## wurtzite AlN with B on 8.33% of the cation sites, (0001) film at -2% biaxial strain, one quasi-random Al44B4N48 cell, uniform polarization reversal through the layered hexagonal structure
DFT (LDA) results
P_s = ΔP/2 along the c axis: 150.1 μC cm⁻²

## wurtzite AlN containing 16.7 at.% gadolinium relative to total cations, (0001)-oriented film at +3% epitaxial strain, biaxial, one Al40Gd8N48 special quasirandom structure, uniform switching through the hexagonal layered (h-BN-type) phase
DFT (LDA) results
P_s = ΔP/2 along the c axis: 105.8 μC cm⁻²

## wurtzite AlN containing 25 at.% scandium relative to total cations, (0001)-oriented film at -3% epitaxial strain, biaxial, one Al36Sc12N48 special quasirandom structure, uniform switching through the hexagonal layered (h-BN-type) phase
r²SCAN+rVV10 results
P_s = ΔP/2 along the c axis: 134.4 μC cm⁻²
mean anion displacement relative to the cations: 1.254 Å
effective charge per anion over the polarization reversal path: -2.91 e

## polar orthorhombic (Pca21) HfO2, (001) film at +3% biaxial strain, uniform polarization reversal with the polar and spacer layers swapping roles
DFT-r2SCAN results
remark: not checked against measurements
P_s = ΔP/2 along the c axis: 38.0 μC cm⁻²

## wurtzite GaN containing 33.3 at.% scandium relative to total cations, (0001)-oriented film at -2% epitaxial strain, biaxial, one Ga32Sc16N48 special quasirandom structure, uniform switching through the hexagonal layered (h-BN-type) phase
r²SCAN+rVV10 results
P_s = ΔP/2 along the c axis: 126.7 μC cm⁻²
mean anion displacement relative to the cations: 1.297 Å
effective charge per anion over the polarization reversal path: -2.92 e

## wurtzite ZnO containing 66.7 at.% magnesium relative to total cations, zero stress, single Mg32Zn16O48 SQS, homogeneous polarization switching via the nonpolar h-BN-like phase
r²SCAN+rVV10 results
P_s = ΔP/2 along the c axis: 78.3 μC cm⁻²
mean anion displacement relative to the cations: 1.142 Å
effective charge per anion over the polarization reversal path: -2.01 e

## wurtzite GaN with Sc on 16.7% of the cation sites, (0001) film at 0% biaxial strain, one quasi-random Ga40Sc8N48 cell, uniform polarization reversal through the layered hexagonal structure
DFT (LDA) results
P_s = ΔP/2 along the c axis: 128.5 μC cm⁻²

## wurtzite Al0.75Sc0.25N containing 8.33 at.% boron relative to total cations, (0001)-oriented film at 0% epitaxial strain, biaxial, one Al32Sc12B4N48 special quasirandom structure, uniform switching through the hexagonal layered (h-BN-type) phase
DFT-PBEsol results
P_s = ΔP/2 along the c axis: 121.0 μC cm⁻²